Calculated properties

Cu3AsSe3 in R3c by DFT-r2SCAN -> average electron effective mass 0.35 m_0
Hf3PtSe8 in P1, -3% biaxial strain in the (001) plane by SevenNet-l3i5+D3(BJ) (machine-learned potential) -> volume per atom 22.2 Å³/atom
InGa4Sb5 in Cm by DFT-HSE06 -> volume per atom 30.1 Å³/atom
TaW8 in I4/mmm by OFR2 (remark: doubtful: it includes the strain energy of another functional's geometry) -> formation energy per atom -0.05 eV atom⁻¹